{"formula": "Sn2GeSi5", "sg": "#111", "xc": "hybrid DFT (HSE06)", "stiffness matrix element C13 [GPa]": 50.23, "stiffness matrix element C33 [GPa]": 131.1, "stiffness matrix element C44 [GPa]": 62.93, "Poisson's ratio from the Hill-averaged bulk and shear moduli": 0.221, "Vickers hardness HV from an empirical formula [GPa]": 7.894, "longitudinal wave velocity of the polycrystalline aggregate [km s⁻¹]": 6.092}
{"formula": "ThLiNS", "sg": "#166", "xc": "DFT (PBEsol)", "stiffness matrix element C13 [GPa]": 51.35, "stiffness matrix element C33 [GPa]": 131.2, "stiffness matrix element C44 [GPa]": 53.32, "Poisson's ratio from the Hill-averaged bulk and shear moduli": 0.269, "longitudinal wave velocity of the polycrystalline aggregate [km s⁻¹]": 4.843, "transverse acoustic velocity vT in polycrystalline form [km s⁻¹]": 2.722}
{"formula": "GaMoNbTi", "sg": "#99", "xc": "DFT (PBEsol)", "stiffness matrix element C13 [GPa]": 127.4, "stiffness matrix element C33 [GPa]": 243.6, "stiffness matrix element C44 [GPa]": 84.53, "orientationally averaged unscreened plasma frequency [eV]": 3.106, "ωp (basal plane) [eV]": 3.121, "c-axis Drude plasma frequency [eV]": 3.075}
{"formula": "K2NaI3", "sg": "#139", "xc": "DFT (LDA)", "stiffness matrix element C13 [GPa]": 5.18, "stiffness matrix element C33 [GPa]": 47.97, "stiffness matrix element C44 [GPa]": 3.79, "Poisson's ratio from the Hill-averaged bulk and shear moduli": 0.315, "longitudinal wave velocity of the polycrystalline aggregate [km s⁻¹]": 2.856, "transverse acoustic velocity vT in polycrystalline form [km s⁻¹]": 1.485}
{"formula": "ZnPb3S3Te", "sg": "#160", "xc": "DFT (PBEsol)", "stiffness matrix element C13 [GPa]": 22.50, "stiffness matrix element C33 [GPa]": 35.42, "stiffness matrix element C44 [GPa]": 13.82, "Poisson's ratio from the Hill-averaged bulk and shear moduli": 0.335, "longitudinal wave velocity of the polycrystalline aggregate [km s⁻¹]": 2.835, "transverse acoustic velocity vT in polycrystalline form [km s⁻¹]": 1.412}
{"formula": "IrPd", "sg": "P4/mmm", "xc": "vdW-DF", "stiffness matrix element C13 [GPa]": 173.1, "stiffness matrix element C33 [GPa]": 271.6, "stiffness matrix element C44 [GPa]": 115.3, "orientationally averaged unscreened plasma frequency [eV]": 7.102, "ωp (basal plane) [eV]": 7.293, "c-axis Drude plasma frequency [eV]": 6.703}
{"formula": "Li2RbAs", "sg": "#166", "xc": "DFT (PBEsol)", "stiffness matrix element C13 [GPa]": 0.37, "stiffness matrix element C33 [GPa]": 34.77, "stiffness matrix element C44 [GPa]": 5.31, "Poisson's ratio from the Hill-averaged bulk and shear moduli": 0.215}
{"formula": "GaRh2Zr", "sg": "#139", "xc": "DFT (PBEsol)", "stiffness matrix element C13 [GPa]": 172.4, "stiffness matrix element C33 [GPa]": 270.0, "stiffness matrix element C44 [GPa]": 84.82, "c-axis Drude plasma frequency [eV]": 7.803, "bulk resistivity × MFP, directional mean [10⁻¹⁶ Ω m²]": 15.32, "ρ0λ along c [10⁻¹⁶ Ω m²]": 5.783}
{"formula": "Cd7MgSSe7", "sg": "#156", "xc": "DFT (PBEsol)", "stiffness matrix element C13 [GPa]": 37.84, "stiffness matrix element C33 [GPa]": 81.91, "stiffness matrix element C44 [GPa]": 13.03, "Poisson's ratio from the Hill-averaged bulk and shear moduli": 0.368, "longitudinal wave velocity of the polycrystalline aggregate [km s⁻¹]": 3.700, "transverse acoustic velocity vT in polycrystalline form [km s⁻¹]": 1.691}
{"formula": "Zn2SiO4 (zinc orthosilicate)", "sg": "#121", "xc": "DFT (LDA)", "stiffness matrix element C13 [GPa]": 101.0, "stiffness matrix element C33 [GPa]": 117.7, "stiffness matrix element C44 [GPa]": 51.20, "Poisson's ratio from the Hill-averaged bulk and shear moduli": 0.365, "longitudinal wave velocity of the polycrystalline aggregate [km s⁻¹]": 5.870, "transverse acoustic velocity vT in polycrystalline form [km s⁻¹]": 2.705}
{"formula": "Al3CoIr2", "sg": "#123", "xc": "DFT (PBEsol)", "stiffness matrix element C13 [GPa]": 151.9, "stiffness matrix element C33 [GPa]": 384.0, "stiffness matrix element C44 [GPa]": 141.4, "highest spin moment of any atom [μ_B]": 0.345, "Poisson's ratio from the Hill-averaged bulk and shear moduli": 0.260, "longitudinal wave velocity of the polycrystalline aggregate [km s⁻¹]": 5.925}
{"formula": "Zn3YN3", "sg": "#194", "xc": "DFT (PBEsol)", "stiffness matrix element C13 [GPa]": 76.52, "stiffness matrix element C33 [GPa]": 286.4, "stiffness matrix element C44 [GPa]": 73.37, "Poisson's ratio from the Hill-averaged bulk and shear moduli": 0.264, "longitudinal wave velocity of the polycrystalline aggregate [km s⁻¹]": 6.534, "transverse acoustic velocity vT in polycrystalline form [km s⁻¹]": 3.698}
{"formula": "BaLiSH", "sg": "#129", "xc": "DFT (LDA)", "stiffness matrix element C13 [GPa]": -0.26, "stiffness matrix element C33 [GPa]": 76.92, "stiffness matrix element C44 [GPa]": 5.69, "Poisson's ratio from the Hill-averaged bulk and shear moduli": 0.293}
{"formula": "HfNF", "sg": "#166", "xc": "DFT (PBEsol)", "stiffness matrix element C13 [GPa]": 135.9, "stiffness matrix element C33 [GPa]": 230.8, "stiffness matrix element C44 [GPa]": 98.98, "Poisson's ratio from the Hill-averaged bulk and shear moduli": 0.344, "longitudinal wave velocity of the polycrystalline aggregate [km s⁻¹]": 5.223, "transverse acoustic velocity vT in polycrystalline form [km s⁻¹]": 2.545}
{"formula": "TaS", "sg": "P-6m2", "xc": "DFT (r2SCAN)", "stiffness matrix element C13 [GPa]": 150.3, "stiffness matrix element C33 [GPa]": 380.2, "stiffness matrix element C44 [GPa]": 115.5, "Poisson's ratio from the Hill-averaged bulk and shear moduli": 0.291, "longitudinal wave velocity of the polycrystalline aggregate [km s⁻¹]": 5.473, "transverse acoustic velocity vT in polycrystalline form [km s⁻¹]": 2.974}
{"formula": "Hf2CN4", "sg": "P-3m1", "xc": "DFT (PBEsol)", "stiffness matrix element C13 [GPa]": 118.7, "stiffness matrix element C33 [GPa]": 345.2, "stiffness matrix element C44 [GPa]": 15.83, "Poisson's ratio from the Hill-averaged bulk and shear moduli": 0.413, "longitudinal wave velocity of the polycrystalline aggregate [km s⁻¹]": 5.192, "transverse acoustic velocity vT in polycrystalline form [km s⁻¹]": 1.994}
{"formula": "CaFeRuGe2", "sg": "I-4m2", "xc": "hybrid DFT (HSE06)", "stiffness matrix element C13 [GPa]": 69.09, "stiffness matrix element C33 [GPa]": 184.8, "stiffness matrix element C44 [GPa]": 63.17, "highest spin moment of any atom [μ_B]": 3.023, "Poisson's ratio from the Hill-averaged bulk and shear moduli": 0.258, "longitudinal wave velocity of the polycrystalline aggregate [km s⁻¹]": 5.404}
{"formula": "WTiGe", "sg": "#107", "xc": "optB88-vdW", "stiffness matrix element C13 [GPa]": 116.0, "stiffness matrix element C33 [GPa]": 346.2, "stiffness matrix element C44 [GPa]": 89.36, "Poisson's ratio from the Hill-averaged bulk and shear moduli": 0.282, "longitudinal wave velocity of the polycrystalline aggregate [km s⁻¹]": 5.365, "transverse acoustic velocity vT in polycrystalline form [km s⁻¹]": 2.958}
{"formula": "PNSe", "sg": "P32", "xc": "DFT (PBEsol)", "stiffness matrix element C13 [GPa]": 25.89, "stiffness matrix element C33 [GPa]": 105.8, "stiffness matrix element C44 [GPa]": 33.62, "Poisson's ratio from the Hill-averaged bulk and shear moduli": 0.231, "longitudinal wave velocity of the polycrystalline aggregate [km s⁻¹]": 4.737, "transverse acoustic velocity vT in polycrystalline form [km s⁻¹]": 2.803}
{"formula": "Ga2In2S3Se", "sg": "#156", "xc": "DFT (LDA)", "stiffness matrix element C13 [GPa]": 13.12, "stiffness matrix element C33 [GPa]": 40.76, "stiffness matrix element C44 [GPa]": 9.14, "Poisson's ratio from the Hill-averaged bulk and shear moduli": 0.270}
{"formula": "Rb2NaTeH", "sg": "P4/mmm", "xc": "DFT (PBEsol)", "stiffness matrix element C13 [GPa]": 11.88, "stiffness matrix element C33 [GPa]": 30.62, "stiffness matrix element C44 [GPa]": 15.70, "Poisson's ratio from the Hill-averaged bulk and shear moduli": 0.249, "longitudinal wave velocity of the polycrystalline aggregate [km s⁻¹]": 2.964, "transverse acoustic velocity vT in polycrystalline form [km s⁻¹]": 1.715}
{"formula": "HgSnCl6", "sg": "R-3", "xc": "DFT (LDA)", "stiffness matrix element C13 [GPa]": 27.88, "stiffness matrix element C33 [GPa]": 61.46, "stiffness matrix element C44 [GPa]": 11.89, "Poisson's ratio from the Hill-averaged bulk and shear moduli": 0.346, "longitudinal wave velocity of the polycrystalline aggregate [km s⁻¹]": 3.394, "transverse acoustic velocity vT in polycrystalline form [km s⁻¹]": 1.645}
{"formula": "CaNi2Al", "sg": "R-3m", "xc": "DFT (PBEsol)", "stiffness matrix element C13 [GPa]": 25.46, "stiffness matrix element C33 [GPa]": 92.73, "stiffness matrix element C44 [GPa]": 20.71, "orientationally averaged unscreened plasma frequency [eV]": 5.272, "ωp (basal plane) [eV]": 6.103, "c-axis Drude plasma frequency [eV]": 2.980}
{"formula": "CdKRbTe2", "sg": "#119", "xc": "DFT (PBEsol)", "stiffness matrix element C13 [GPa]": 8.46, "stiffness matrix element C33 [GPa]": 25.18, "stiffness matrix element C44 [GPa]": 1.77, "Poisson's ratio from the Hill-averaged bulk and shear moduli": 0.364, "longitudinal wave velocity of the polycrystalline aggregate [km s⁻¹]": 2.244, "transverse acoustic velocity vT in polycrystalline form [km s⁻¹]": 1.038}
{"formula": "Mg2Cd2ZnTe5", "sg": "R3m", "xc": "DFT (r2SCAN)", "stiffness matrix element C13 [GPa]": 26.42, "stiffness matrix element C33 [GPa]": 69.60, "stiffness matrix element C44 [GPa]": 12.86, "Poisson's ratio from the Hill-averaged bulk and shear moduli": 0.334, "longitudinal wave velocity of the polycrystalline aggregate [km s⁻¹]": 3.520, "transverse acoustic velocity vT in polycrystalline form [km s⁻¹]": 1.756}
{"formula": "V2InYO8", "sg": "#82", "xc": "DFT (PBEsol)", "stiffness matrix element C13 [GPa]": 111.3, "stiffness matrix element C33 [GPa]": 203.1, "stiffness matrix element C44 [GPa]": 41.26, "Poisson's ratio from the Hill-averaged bulk and shear moduli": 0.358, "longitudinal wave velocity of the polycrystalline aggregate [km s⁻¹]": 6.456, "transverse acoustic velocity vT in polycrystalline form [km s⁻¹]": 3.032}
{"formula": "Zr3HfBr8", "sg": "#160", "xc": "rVV10", "stiffness matrix element C13 [GPa]": 14.20, "stiffness matrix element C33 [GPa]": 43.57, "stiffness matrix element C44 [GPa]": 8.55, "Poisson's ratio from the Hill-averaged bulk and shear moduli": 0.260}
{"formula": "Al5P3Sb2", "sg": "#119", "xc": "DFT (PBEsol)", "stiffness matrix element C13 [GPa]": 53.79, "stiffness matrix element C33 [GPa]": 102.0, "stiffness matrix element C44 [GPa]": 46.34, "Poisson's ratio from the Hill-averaged bulk and shear moduli": 0.278, "Vickers hardness HV from an empirical formula [GPa]": 5.581, "longitudinal wave velocity of the polycrystalline aggregate [km s⁻¹]": 6.031}
{"formula": "InCu2Rh3", "sg": "#123", "xc": "DFT (PBEsol)", "stiffness matrix element C13 [GPa]": 177.3, "stiffness matrix element C33 [GPa]": 266.0, "stiffness matrix element C44 [GPa]": 114.3, "highest spin moment of any atom [μ_B]": 0.603, "orientationally averaged unscreened plasma frequency [eV]": 4.918, "ωp (basal plane) [eV]": 5.022}
{"formula": "AlCd3ScO6", "sg": "#160", "xc": "DFT (PBEsol)", "stiffness matrix element C13 [GPa]": 111.4, "stiffness matrix element C33 [GPa]": 261.9, "stiffness matrix element C44 [GPa]": 15.61, "Poisson's ratio from the Hill-averaged bulk and shear moduli": 0.404, "longitudinal wave velocity of the polycrystalline aggregate [km s⁻¹]": 5.500, "transverse acoustic velocity vT in polycrystalline form [km s⁻¹]": 2.209}
{"formula": "PbB2SiO6", "sg": "#148", "xc": "DFT (PBEsol)", "stiffness matrix element C13 [GPa]": 96.25, "stiffness matrix element C33 [GPa]": 140.2, "stiffness matrix element C44 [GPa]": 42.85, "Poisson's ratio from the Hill-averaged bulk and shear moduli": 0.300, "longitudinal wave velocity of the polycrystalline aggregate [km s⁻¹]": 6.380, "transverse acoustic velocity vT in polycrystalline form [km s⁻¹]": 3.411}
{"formula": "Sc2CdO4", "sg": "#111", "xc": "DFT (PBEsol)", "stiffness matrix element C13 [GPa]": 63.29, "stiffness matrix element C33 [GPa]": 84.34, "stiffness matrix element C44 [GPa]": 27.65, "Poisson's ratio from the Hill-averaged bulk and shear moduli": 0.369}